Computed values

Task: estimate the transition-state theory on rev-vdW-DF2//r2SCAN+rVV10 result for the reaction O-H* + Ru(cymene)(chd) → O-Ru(chd)(cymene·H)* (Ru(cymene)(chd) = (1,3-cyclohexadiene)(p-cymene)ruthenium) at a full inhibitor layer of acetic acid (bound by AcOH + OH* → C2H3O2* + H2O; 0.7 per nm²) on methylated amorphous SiO2 (a model of SiOCH), with 2.8 Si-CH3 and 1.4 OH per nm² (1.45 nm² cell, gas at 10 Pa) (remark: not checked against measurements; an unconfirmed saddle; one patch of a glass that a learned potential made; the slab may have a lower form; with estimated vibrations).
Answer: log10 of the rate constant of the reaction from the adsorbed state in s⁻¹ (250 °C) -7.8